Computed values

compound & case & theory & remark & energy referenced to the polar Pca21 structure [meV per formula unit] \\
\hline
monoclinic (P21/c) Hf0.5Zr0.5O2 with Y on 6.25% of the cation sites, Ce on 3.12% of the cation sites and compensating vacancies on 1.56% of the O sites & stress-free, one quasi-random Zr15Hf14Y2CeO63 cell & DFT-LDA & not checked against measurements & -23.1 \\
Co-doped monoclinic Hf0.5Zr0.5O2 (P21/c) with Co on 3.12% of cation sites and charge-compensating vacancies on 1.56% of O sites & 0 GPa, Zr16Hf15CoO63 quasirandom supercell, single configuration & r2SCAN meta-GGA & not checked against measurements & -55.5 \\
Fe-doped monoclinic Hf0.5Zr0.5O2 (P21/c) with Fe on 12.5% of cation sites and charge-compensating vacancies on 3.12% of O sites & 0 GPa, Hf14Zr14Fe4O62 quasirandom supercell, single configuration & DFT-LDA & not checked against measurements & -41.0 \\
P21/c-phase HfO2 with 12.5% of cation sites Gd, 6.25% of cation sites Ce and 3.12% of O sites vacant to compensate charge & 0 GPa, Hf26Gd4Ce2O62 quasirandom supercell, single configuration & r²SCAN+rVV10 & not checked against measurements; the polar phase is strongly distorted & 14.7 \\
Ca/Mo co-doped tetragonal ZrO2 (P42/nmc) with 3.12% Ca and 3.12% Mo on the cation sites & 0 GPa, Zr30CaMoO64 quasirandom supercell, single configuration & DFT (PBEsol) & the same calculation in r2SCAN+rVV10 missed its lab check & 5.0 \\
P42/nmc-phase HfO2 with 6.25% Gd and 3.12% Ce cation substitution, compensated by vacancies on 1.56% of the O sites & 0 GPa, Hf29Gd2CeO63 quasirandom supercell, single configuration & DFT-LDA & the same calculation in r2SCAN+rVV10 missed its lab check & 18.7 \\
non-polar orthorhombic (Pbcn) HfO2 with Si on 6.25% of the cation sites and uncompensated vacancies on 1.56% of the O sites & stress-free, one quasi-random Hf30Si2O63 cell & r2SCAN meta-GGA & not checked against measurements & 19.3 \\
monoclinic (P21/c) HfO2 with Y on 3.12% of the cation sites, Sc on 3.12% of the cation sites and compensating vacancies on 1.56% of the O sites & stress-free, one quasi-random Hf30YScO63 cell & r²SCAN+rVV10 & not checked against measurements & -40.4 \\
tetragonal (P42/nmc) ZrO2 with Sr on 3.12% of the cation sites and compensating vacancies on 1.56% of the O sites & stress-free, one quasi-random Zr31SrO63 cell & HSE06 on r²SCAN+rVV10 geometries & the same calculation in r2SCAN+rVV10 missed its lab check & 22.7 \\
antipolar Pbca phase of HfO2 with La and W substituted on 12.5% and 6.25% of the cation sites, respectively & 0 GPa, Hf26La4W2O64 quasirandom supercell, single configuration & DFT (PBEsol) & not checked against measurements & 0.4 \\
tetragonal P42/nmc phase of HfO2 with 75% Zr on cation sites, the dopants filling neighbouring cation planes one after another, planes normal to the polar phase's b axis & Zr24Hf8O64 cell at its equilibrium lattice parameters & DFT-LDA & the same calculation in r2SCAN+rVV10 missed its lab check & 24.6 \\
Ca-doped monoclinic Hf0.5Zr0.5O2 (P21/c) with Ca on 9.38% of cation sites and charge-compensating vacancies on 4.69% of O sites & 0 GPa, Zr15Hf14Ca3O61 quasirandom supercell, single configuration & HSE06 on r²SCAN+rVV10 geometries & not checked against measurements; a more distorted form of the stress-free polar phase is lower & -67.3 \\
Hf0.5Zr0.5O2 with the monoclinic P21/c structure and dual cation substitution by Sc (12.5%) and Nb (12.5%) & 0 GPa, Hf12Zr12Sc4Nb4O64 quasirandom supercell, single configuration & r²SCAN+rVV10 & not checked against measurements & -39.2 \\
Zn-doped monoclinic HfO2 (P21/c) with Zn on 9.38% of cation sites and charge-compensating vacancies on 4.69% of O sites & 0 GPa, Hf29Zn3O61 quasirandom supercell, single configuration & HSE06 on r²SCAN+rVV10 geometries & not checked against measurements & -56.2 \\
La/Nb co-doped tetragonal ZrO2 (P42/nmc) with 3.12% La and 3.12% Nb on the cation sites & 0 GPa, Zr30LaNbO64 quasirandom supercell, single configuration & DFT (PBEsol) & the same calculation in r2SCAN+rVV10 missed its lab check & 18.7 \\
antipolar Pbca phase of HfO2 with Y and Nb substituted on 3.12% and 3.12% of the cation sites, respectively & 0 GPa, Hf30YNbO64 quasirandom supercell, single configuration & r²SCAN+rVV10 & not checked against measurements & -19.6 \\